{"compound": "a Ga dangling bond (backed by three N) near the interface of Al2O3 on Al0.25Ga0.75N(0001)", "system": "0.9 Å into the Al0.25Ga0.75N from interface 1, the Ga face, (0001), of Al0.25Ga0.75N against Al2O3, total charge 0, reaction: Ga-H → bare Ga + H on a nearby anion", "method": "RPBE + transition-state theory with a kT/h prefactor", "remark": "one path at one site in one model; not checked against measurements", "log10(k_forward [s⁻¹]), ZPE included, at 125 °C": -15.2, "log10(k_forward [s⁻¹]), ZPE included, at 400 °C": -3.5, "base-10 logarithm of the reverse rate constant (s⁻¹) including zero-point energy at 125 °C": 5.8, "base-10 logarithm of the reverse rate constant (s⁻¹) including zero-point energy at 400 °C": 9.0}
{"compound": "diffusion of the interstitial N along the coincidence interface of Al-terminated θ-CuAl2(001) with O-terminated α-quartz SiO2(0001)", "system": "coincidence-site match of 3:5 surface cells, θ = 15°, SiO2 strain 3.5%, -0.4%", "method": "r²SCAN", "remark": "this method missed its lab check; an idealized interface; some host atoms leave their sites in the lowest form", "defect segregation energy, E_seg, from the CuAl2 bulk to the boundary (negative for attraction) [eV]": -1.32}
{"compound": "F_i defect in amorphous Ga-Zn oxide, cation ratio Ga:Zn = 5:1", "system": "site where it relaxes to a fluoride ion in charge state -1, F coordinated to two Ga atoms at 1.94 and 1.96 Å, E_F at the CBM, relative to ½F2", "method": "r²SCAN", "remark": "a learned potential made the glass; not checked against measurements; one site in one model", "defect formation energy, q = -1 [eV]": -3.47}
{"compound": "OH-terminated β-Ga2O3(010) with 5.8 terminal OH/nm² plus 5.8 bridging OH/nm²", "system": "reaction O-H* + WF6 → O-WF5* + HF (first ligand exchange), cell cross-section 1.37 nm² parallel to the surface", "method": "rev-vdW-DF2//r²SCAN+rVV10", "remark": "r2SCAN+rVV10 missed its lab check on barriers; a higher saddle may lie on the way; a lower path may exist; a more strongly bound state lies off this path", "ΔE‡ (from the adsorbed state) [eV]": 0.58}
{"compound": "hydroxylated cubic bixbyite Y2O3(111) with 3.1 bridging OH groups per nm²", "system": "reaction O-H* + Ti(NMe2)4 → O-Ti(NMe2)3* + HNMe2 (first ligand exchange), cell cross-section 1.94 nm² parallel to the surface", "method": "transition-state theory on ωB97M-V//r²SCAN+rVV10", "remark": "r2SCAN+rVV10 missed its lab check on barriers; a higher saddle may lie on the way; other bonds change too", "log10 k_ads→TS (k in s⁻¹) at 100 °C": -3.7, "log10 k_ads→TS (k in s⁻¹) at 200 °C": -0.1, "log10 k_ads→TS (k in s⁻¹) at 300 °C": 2.2, "log10 k_ads→TS (k in s⁻¹) at 400 °C": 3.8}
{"compound": "elementary step CH3NH2* → CH2NH2* + H* at the Si/Ti-terminated (0001) surface of Ti5Si3", "method": "harmonic transition-state theory on r²SCAN+rVV10//rev-vdW-DF2", "remark": "the same calculation in rev-vdW-DF2 missed its lab check on barriers; run without spin, with rev-vdW-DF2's change with spin added; the program warned about an electronic state", "log10(k_f/s⁻¹) at 200 °C": 7.9, "log10(k_f/s⁻¹) at 300 °C": 8.7, "log10(k_f/s⁻¹) at 400 °C": 9.2, "log10(k_rev/s⁻¹) at 300 °C, per site at unit coverages": -7.8, "log10 of the fraction of gas-phase collisions with the surface that lead to reaction at 300 °C": 0.0}
{"compound": "monoclinic ZrO2", "system": "C_O–Sr_Zr complex, charge -2, at a 4-fold site of O, C1 symmetry, local vibrational mode: the only one, an asymmetric Zr-C-Zr stretch", "method": "PBEsol at r²SCAN's lattice", "remark": "its lab check passed, but had no case like this; the structure may be metastable in r2SCAN", "harmonic frequency [cm⁻¹]": 859}
{"compound": "AuSn(10-10) surface", "space_group": "P6_3/mmc", "system": "NiAs-type structure, 18.9 Å slab, cut between atomic planes 1.26 Å apart, with Sn outermost on both sides, reconstructed in a cell of 4.36 × 11.21 Å, for the Au atom 1.26 Å below the outermost atom", "method": "r²SCAN", "partial charge from Bader analysis [e]": -0.90, "nearest Au–Sn separation [Å]": 2.738}
{"compound": "the reaction H2O* → OH* + H* on Mo(321) precovered with 9.0 CO per nm²", "system": "1.11 nm² cell", "method": "harmonic transition-state theory on rev-vdW-DF2", "remark": "this method missed its lab check on clean surfaces' barriers; the layer has a lower arrangement that the search missed; the layer rearranges into a higher form than its reference, and a lower one may exist; the search may have missed a lower arrangement of the layer; any barrier to entering the layer is left out", "log10(reaction probability per collision from the gas) at 300 °C, site blocking by the layer ignored": -1.1}
{"compound": "clean InAs(110)", "system": "etch step (*As)2(*AsBr)InBr → the surface without it + InBr(g) (InBr leaving; once the site has reacted with 1 Br2), simulation cell with a 1.57 nm² cross-section parallel to the surface", "method": "rev-vdW-DF2//r²SCAN+rVV10", "remark": "not checked against measurements; the products lie above the transition state; the saddle covers only part of the step", "E_act [eV]": 1.58, "overall barrier height with desorption, max(E_j − E_i) for state j after state i [eV]": 1.80}
{"compound": "clean TiN(100)", "system": "Br atom (bonded to Ti, and to Ti of the surface; one of 4 alike) of intact adsorbed TiBr4, at a coverage of 0.86/nm²", "method": "RPBE ΔSCF on r²SCAN+rVV10 geometries", "remark": "its lab check passed, but had no case like this", "Br 3d5/2 core-level binding energy relative to E_F (calibrated against one experimental peak) [eV]": 69.45}
{"compound": "amorphous In-Zn oxide (In:Zn = 1:3)", "system": "Zn atom (neighbours O at 1.97, 1.99 and 2.03 Å; H at 1.59 Å; nearest metal Zn at 2.75 Å; 1.59 Å from the defect) at an O vacancy with one H 3.9 Å away (charge -1; as H on metal; the missing O was bonded to 1 In and 3 Zn; the metals nearest to the vacant site are Zn at 1.5 Å, Zn at 1.7 Å, Zn at 1.8 Å, Zn at 2.6 Å and Zn at 2.9 Å)", "method": "r²SCAN", "remark": "not checked against measurements; a learned potential made the glass; metals trap two of the electrons, and in HSE06 such forms are almost never as stable as charge +1; without the cell's charged background, about 0.2 eV higher per unit of positive charge; with the core hole its sign may differ", "initial-state Zn 1s core-level shift (CLS) from the mean Zn binding energy in the defect-free film [eV]": 0.19, "Zn 1s BE shift (initial state only, same atom, defective minus pristine) [eV]": 0.33}